First-principles data

Crystal, Space group, System, Theory, Remark, Result
WSi₂, "I4/mmm, tetragonal", paired W and Si vacancies, PBEsol + transition-state theory with r2SCAN vibrations, the same calculation in r2SCAN missed its lab check on diffusion in compounds; a lower path may exist, "log10 D_defect (cm²/s) at 300 °C, in-plane (⊥ c) -35.1"
Ti adatom on Si/Ti-terminated C54 TiSi2(100), -, "ideal cut, with a the shortest axis and c the longest", r2SCAN + transition-state theory with r2SCAN vibrations, this method missed its lab check on pure metals' adatoms; a lower path may exist; may depend on the cell's size; may not be converged with the cell's size; uses lower magnetic states in which it wasn't relaxed; this ideal face wouldn't be stable in equilibrium; the path runs obliquely to this direction, "log10 D of the defect itself, not weighted by its concentration, in cm²/s at 300 °C along [0-11] -18.6"
PdAl, "P2₁3, cubic", interstitial aluminum (Alᵢ), RPBE + transition-state theory with r2SCAN vibrations, the same calculation in r2SCAN missed its lab check on diffusion in compounds; its lowest form is Al on Pd's site plus Pd interstitial; the barrier is too low for transition-state theory, base-10 logarithm of the defect diffusivity in cm²/s at 300 °C -3.8